Calculated properties

| crystal | space group | system | functional | remark | result |
|---|---|---|---|---|---|
| Pt3Si | Pnma | electrons | r2SCAN + spin-orbit coupling | The undoped crystal's own electrons and holes change the coefficient by 10 μV/K or more up to 10²¹ per cm³ at 300 K, up to 10²¹ at 600 K and up to 10²¹ at 900 K, and the second set's often at heavier doping and lower temperature too. Those values, of which some even have their sign reversed, hang on the overlap, and on giving electrons and holes the same relaxation time | Seebeck coefficient at 900 K (doping 1e+18 per cm³) 4 μV/K; Seebeck coefficient at 900 K (doping 1e+19 per cm³) 4 μV/K; Seebeck coefficient at 900 K (doping 1e+20 per cm³) 2 μV/K; Seebeck coefficient at 900 K (doping 1e+21 per cm³) -13 μV/K |
| ScBiAg2Se4 | P2/m | mobile electrons | HSE06 + spin-orbit coupling | - | Seebeck coefficient at 900 K (doping 1e+18 per cm³) -380 μV/K; Seebeck coefficient at 900 K (doping 1e+19 per cm³) -452 μV/K; Seebeck coefficient at 900 K (doping 1e+20 per cm³) -271 μV/K; Seebeck coefficient at 900 K (doping 1e+21 per cm³) -106 μV/K |
| Ti3GeO8 | C222 | p-type transport | HSE06 + spin-orbit coupling | - | Seebeck coefficient at 900 K (doping 1e+18 per cm³) 870 μV/K; Seebeck coefficient at 900 K (doping 1e+19 per cm³) 672 μV/K; Seebeck coefficient at 900 K (doping 1e+20 per cm³) 474 μV/K; Seebeck coefficient at 900 K (doping 1e+21 per cm³) 280 μV/K |
| V2SrO6 | C2/c | mobile electrons | r2SCAN + spin-orbit coupling | - | Seebeck coefficient at 900 K (doping 1e+18 per cm³) -840 μV/K; Seebeck coefficient at 900 K (doping 1e+19 per cm³) -642 μV/K; Seebeck coefficient at 900 K (doping 1e+20 per cm³) -443 μV/K; Seebeck coefficient at 900 K (doping 1e+21 per cm³) -246 μV/K |
| kesterite-type ZnAg2GeS4 | - | p-type transport | HSE06 + spin-orbit coupling | - | Seebeck coefficient at 900 K (doping 1e+18 per cm³) 778 μV/K; Seebeck coefficient at 900 K (doping 1e+19 per cm³) 579 μV/K; Seebeck coefficient at 900 K (doping 1e+20 per cm³) 382 μV/K; Seebeck coefficient at 900 K (doping 1e+21 per cm³) 193 μV/K |
| SnZnCu2Te2Se2 | C2 | mobile electrons | HSE06 + spin-orbit coupling | - | Seebeck coefficient at 900 K (doping 1e+18 per cm³) -258 μV/K; Seebeck coefficient at 900 K (doping 1e+19 per cm³) -312 μV/K; Seebeck coefficient at 900 K (doping 1e+20 per cm³) -160 μV/K |
| Sb4Se3 | R-3m | p-type transport | HSE06 + spin-orbit coupling | - | Seebeck coefficient at 900 K (doping 1e+18 per cm³) 12 μV/K; Seebeck coefficient at 900 K (doping 1e+19 per cm³) 13 μV/K; Seebeck coefficient at 900 K (doping 1e+20 per cm³) 15 μV/K; Seebeck coefficient at 900 K (doping 1e+21 per cm³) 5 μV/K |
| Ge2OF4 | Cc | p-type transport | HSE06 + spin-orbit coupling | The holes are so heavy that they may hop rather than move in bands, which the calculation assumes | Seebeck coefficient at 900 K (doping 1e+18 per cm³) 808 μV/K; Seebeck coefficient at 900 K (doping 1e+19 per cm³) 609 μV/K; Seebeck coefficient at 900 K (doping 1e+20 per cm³) 411 μV/K; Seebeck coefficient at 900 K (doping 1e+21 per cm³) 216 μV/K |
| ScLaGeO5 | C2/c | p-type transport | r2SCAN + spin-orbit coupling | - | Seebeck coefficient at 900 K (doping 1e+18 per cm³) 851 μV/K; Seebeck coefficient at 900 K (doping 1e+19 per cm³) 653 μV/K; Seebeck coefficient at 900 K (doping 1e+20 per cm³) 455 μV/K; Seebeck coefficient at 900 K (doping 1e+21 per cm³) 261 μV/K |
| LaSeO3F | P21/m | p-type transport | HSE06 + spin-orbit coupling | - | Seebeck coefficient at 900 K (doping 1e+18 per cm³) 768 μV/K; Seebeck coefficient at 900 K (doping 1e+19 per cm³) 570 μV/K; Seebeck coefficient at 900 K (doping 1e+20 per cm³) 372 μV/K; Seebeck coefficient at 900 K (doping 1e+21 per cm³) 179 μV/K |
| LuBiO4 | C2/c | electrons | r2SCAN + spin-orbit coupling | The undoped crystal's own electrons and holes change the coefficient by 10 μV/K or more up to 10¹⁸ per cm³ at 900 K, and the second set's often at heavier doping and lower temperature too. Those values hang on the gap, and on giving electrons and holes the same relaxation time. r2SCAN usually makes a gap too narrow. HSE06 gives these bands a gap of 2.07 eV | Seebeck coefficient at 900 K (doping 1e+18 per cm³) -474 μV/K; Seebeck coefficient at 900 K (doping 1e+19 per cm³) -299 μV/K; Seebeck coefficient at 900 K (doping 1e+20 per cm³) -130 μV/K |
| C6H5NO7PbS | P-1 | p-type transport | HSE06 + spin-orbit coupling | - | Seebeck coefficient at 900 K (doping 1e+18 per cm³) 716 μV/K; Seebeck coefficient at 900 K (doping 1e+19 per cm³) 518 μV/K; Seebeck coefficient at 900 K (doping 1e+20 per cm³) 319 μV/K; Seebeck coefficient at 900 K (doping 1e+21 per cm³) 116 μV/K |